Computed values

C₁₄H₁₂BrNO₄ [C2] by r2SCAN+rVV10 → number of electrons in occupied 2p states per N atom 3.9, nitrogen 2p band centre (filled states only, valence band top at zero) -7.14 eV, number of electrons in occupied 4p states per Br atom 5.0, bromine 4p band centre (filled states only, valence band top at zero) -2.19 eV
K2MgAu4S4 [Ibam] by DFT (r2SCAN) → number of electrons in occupied 3p states per K atom 6.0, potassium 3p band centre (filled states only, valence band top at zero) -13.51 eV, number of electrons in occupied 5d states per Au atom 9.6, gold 5d band centre (filled states only, valence band top at zero) -2.85 eV, number of electrons in occupied 3p states per S atom 5.0, sulfur 3p band centre (filled states only, valence band top at zero) -2.62 eV
LaNiAl₃ [Pnma] by DFT (r2SCAN) → number of electrons in occupied 3p states per Al atom 2.2, aluminum 3p band centre (filled states only, Fermi level at zero) -3.03 eV
CaAg₄Au₄ [I4/mmm] by DFT (r2SCAN) → number of electrons in occupied 4d states per Ag atom 9.9, silver 4d band centre (filled states only, Fermi level at zero) -4.80 eV, number of electrons in occupied 5d states per Au atom 9.8, gold 5d band centre (filled states only, Fermi level at zero) -4.43 eV